DFT results

r2SCAN ΔSCF on r2SCAN+rVV10 geometries gives a C atom (bonded to 3 F and C) of intact adsorbed CF3COOH on dried amorphous SiO2, with strained, exposed Si and 1.4 free OH per nm² (coverage 0.69 per nm²) (remark: its lab check passed, but had no case like this; one small patch, and a learned potential made the glass; the surface is metastable, as it has a lower form; at best metastable, as a reacted form is lower; less sure, as electrons probably drifted into a level that the hole pulls down) a BE(C 1s) relative to E_vac of the surface prior to adsorption (single-line experimental calibration) of 299.82 eV.
PBEsol ΔSCF on r2SCAN+rVV10 geometries predicts that a C atom (bonded to 2 H, C and Al; C-C 1.54 Å, C-Al 1.99 Å) of intact adsorbed AlEt3 on clean α-Al₂O₃(0001) (areal coverage of 0.73 per square nanometer) (remark: its lab check passed, but had no case like this; at best metastable, as a reacted form is lower) has a BE(C 1s) relative to E_vac of the surface prior to adsorption (single-line experimental calibration) of 288.76 eV.
PBEsol ΔSCF on r2SCAN+rVV10 geometries gives a C atom (in C2H5Zn; bonded to 2 H, C and Zn) of the adsorbed product of the step ZnEt2 → ZnEt* + Et* on Ru(0001), with a quarter layer of O in hcp hollows (2×2) (coverage 0.99 per nm²) (remark: its lab check passed, but had no case like this; the product may have lower forms) an E_B(C 1s) (E_F = 0, calibrated to one experimental line) of 283.32 eV.
HSE06 ΔSCF on r2SCAN+rVV10 geometries gives a C atom (bonded to 2 H, C and I) of intact adsorbed EtI on amorphous HfO₂ surface at a coverage of 6.7 OH per nm² (areal coverage of 0.84 per square nanometer) (remark: its lab check passed, but had no case like this; one small patch, and a learned potential made the glass) a BE(C 1s) relative to E_vac of the surface prior to adsorption (single-line experimental calibration) of 290.38 eV.